Simulation summary

Calculations on Si (Fd-3m) with Be on 0.781% of the Si sites (3.9×10²⁰ cm⁻³) (periodic array of neutral dopants, at the undoped r2SCAN lattice, no spin-orbit coupling) with DFT-r2SCAN (remark: the same calculation in HSE06 missed its lab check) yield a calculated bandgap shift upon doping, measured between the host-like band edges of -0.095 eV.
With LAK on r²SCAN geometries, we obtain for BAs (F-43m) with C on 6.25% of the B sites (2.3×10²¹ cm⁻³) (periodic array of neutral dopants, at the undoped r2SCAN lattice, no spin-orbit coupling) (remark: the same calculation in HSE06 missed its lab check) a calculated bandgap shift upon doping, measured between the host-like band edges of -0.104 eV.
With DFT-r2SCAN, we obtain for GaAlAs2 (P-4m2) with Si on 6.25% of the Al sites (6.8×10²⁰ cm⁻³) (ordered alloy, periodic array of neutral dopants, at the undoped r2SCAN lattice, no spin-orbit coupling) (remark: the same calculation in HSE06 missed its lab check) a calculated bandgap shift upon doping, measured between the host-like band edges of -0.016 eV.
With TASK on r²SCAN geometries, we obtain for heavily doped InP (F-43m) with 3.12% substitution of In by Ti ([Ti] = 6.1×10²⁰ cm⁻³) (periodic array of neutral dopants, at the undoped r2SCAN+rVV10 lattice, site symmetry -42m, no spin-orbit coupling) (remark: not checked against measurements; another form is close in energy, and other methods may prefer it; other states lie between the host-like edges) a calculated bandgap shift upon doping, measured between the host-like band edges of 0.149 eV.
Calculations on heavily doped BP (F-43m) with 1.56% substitution of B by C ([C] = 6.7×10²⁰ cm⁻³) (periodic array of neutral dopants, at the undoped r2SCAN lattice, no spin-orbit coupling) with TASK on r²SCAN geometries (remark: the same calculation in HSE06 missed its lab check) yield a calculated bandgap shift upon doping, measured between the host-like band edges of -0.074 eV.
With HSE06 on r²SCAN+rVV10 geometries, we obtain for As-doped γ-InSe (space group R3m), 3.12% As on the Se sublattice, 5.3×10²⁰ cm⁻³ (bulk layered crystal, periodic array of neutral dopants, site beside 3 In (in its layer's lower half, along z), at the undoped r2SCAN+rVV10 lattice, site symmetry 3m, no spin-orbit coupling) (remark: this method missed its lab check; another form is close in energy, and other methods may prefer it) a calculated bandgap shift upon doping, measured between the host-like band edges of -0.149 eV.
Calculations on heavily doped InSb (F-43m) with 3.12% substitution of In by Al ([Al] = 4.5×10²⁰ cm⁻³) (periodic array of neutral dopants, at the undoped r2SCAN+rVV10 lattice, no spin-orbit coupling) with TASK on r²SCAN geometries (remark: the same calculation in HSE06 missed its lab check) yield a calculated bandgap shift upon doping, measured between the host-like band edges of 0.038 eV.
Calculations on heavily doped GaAs (F-43m) with 1.56% substitution of Ga by Hg ([Hg] = 3.4×10²⁰ cm⁻³) (periodic array of neutral dopants, at the undoped r2SCAN lattice, no spin-orbit coupling) with TASK on r²SCAN geometries (remark: the same calculation in HSE06 missed its lab check) yield a calculated bandgap shift upon doping, measured between the host-like band edges of -0.098 eV.
Calculations on heavily doped InSb (F-43m) with 3.12% substitution of Sb by Ge ([Ge] = 4.5×10²⁰ cm⁻³) (periodic array of neutral dopants, at the undoped r2SCAN+rVV10 lattice, no spin-orbit coupling) with TASK on r²SCAN geometries (remark: the same calculation in HSE06 missed its lab check) yield a calculated bandgap shift upon doping, measured between the host-like band edges of -0.032 eV.
Calculations on Se-site-doped 2H-WSe$_2$ (P63/mmc) with an atomic ratio Cl/(Se + Cl) of 2.08% (6.7×10²⁰ cm⁻³) (bulk layered crystal, periodic array of neutral dopants, at the undoped r2SCAN+rVV10 lattice, no spin-orbit coupling) with r²SCAN on r²SCAN+rVV10 geometries (remark: the same calculation in HSE06 missed its lab check) yield a calculated bandgap shift upon doping, measured between the host-like band edges of -0.034 eV.
With LAK on r²SCAN geometries, we obtain for heavily doped InSb (F-43m) with 1.56% substitution of Sb by Bi ([Bi] = 2.3×10²⁰ cm⁻³) (periodic array of neutral dopants, at the undoped r2SCAN+rVV10 lattice, no spin-orbit coupling) (remark: the same calculation in HSE06 missed its lab check) a calculated bandgap shift upon doping, measured between the host-like band edges of -0.025 eV.
With TASK on r²SCAN geometries, we obtain for MgZnO$_2$ in space group Pmc2₁ with 3.12% In substitution on the Mg sublattice, 6.6×10²⁰ cm⁻³ (ordered alloy, periodic array of neutral dopants, at the undoped r2SCAN lattice, no spin-orbit coupling) (remark: the same calculation in HSE06 missed its lab check) a calculated bandgap shift upon doping, measured between the host-like band edges of -0.252 eV.